Calculations on C4H2CsN3O4 [P21/c] with r2SCAN+rVV10 yield a mean Bader basin volume (Cs) of 35.1 Å³, a mean Bader basin volume (C) of 6.5 Å³, a mean Bader basin volume (O) of 16.5 Å³, a mean Bader basin volume (N) of 13.0 Å³ and a mean Bader basin volume (H) of 1.7 Å³.

Calculations on Na4AgVCl8 [Cmmm] with r2SCAN+SOC yield an orbital moments (spins along a, Ag) of 0.006 μB, an orbital moments (spins along a, V) of -0.037 μB, an orbital moments (spins along c, Ag) of 0.005 μB and an orbital moments (spins along c, V) of -0.035 μB.